DFT results

| Crystal | System | Functional | Remark | Reactant E_ad (negative for exothermic adsorption) [eV] | E_rxn (non-interacting reactants to non-interacting products) [eV] | Reaction energy ΔE_r before product desorption, referenced to the separated reactants [eV] | Desorption energy E_des of the gaseous product [eV] |
|---|---|---|---|---|---|---|---|
| hydroxylated α-cristobalite SiO2(101) (single silanols, 4.9 OH/nm²) | reaction Zn-O-H* + Ti(OMe)4 → Zn-O-Ti(OMe)3* + MeOH (next cycle's ligand exchange; following O-H* + ZnMe2 → O-ZnMe* + CH4 and then O-ZnMe* + H2O → O-Zn(OH)* + CH4; the grafted Zn is bonded to one O and one OH of the surface), lateral cell size 1.63 nm² | rev-vdW-DF2//r²SCAN+rVV10 | not checked against measurements | -1.53 | -0.46 | -1.23 | 0.77 |